DFT results

compound	symmetry	case	method	remark	result
Al7NiRu6	#148	germanium at the aluminum position (next to 1 Ni and 7 Ru), 1 out of 14	r²SCAN	-	density of states N(E) averaged over approximately EF ± 0.4 eV 0.596 states/eV per atom
HfZrSbAs	P-3m1	-	PBEsol	without LO-TO splitting	highest optical phonon frequency at Γ 270 cm^-1
MnSe	#129	-	PBEsol+DMFT	-	highest long-lived on-site d-electron moment in the paramagnetic (PM) phase 4.052 Bohr magnetons; largest instantaneous d-shell magnetic moment 4.144 Bohr magnetons
Zn11RhLa	#2	neutral zinc vacancy (next to 2 Rh and 8 Zn), 26 atoms per supercell	HSEsol	-	density of states N(E) averaged over approximately EF ± 0.4 eV 0.347 states/eV per atom
Mn2VPO7	Cm	neutral Li interstitial, 33-atom cell	RS-DDH	-	computed largest Eg near the Fermi energy 2.438 eV; computed HOMO-LUMO energy gap ΔEHL 2.438 eV; total spin moment ms of the cell 31 Bohr magnetons; highest spin moment of any atom 4.586 Bohr magnetons
WCoCa2O6	#225	-	HSE03	-	computed band gap 0.00 eV
CdCrF6	R-3	Bi substituting for Cd, 1 in 4	r²SCAN	-	unit-cell parameter a 5.148 Å; c 14.24 Å; average distance from the impurity site to the 6 nearest atoms 2.267 Å; ΔV/V (per-atom volumes) 2.308 %
SrFeRhAs2	I-4m2	(100) surface, 4.0 Å film	HSE06	-	total magnetic moment per atom 0.65 μB/atom